crystal, system, method, "core-level C 1s binding energy (from the vacuum level, calibrated to one measured line) [eV]", core-level C 1s binding-energy shift (relative to C bonded to 4 H in gaseous CH4) [eV]
gaseous methanesulfonic acid (MeSO3H), "C atom (bonded to 3 H and S), isolated molecule", HSE06 ΔSCF on r2SCAN+rVV10 geometries, 292.21, 1.37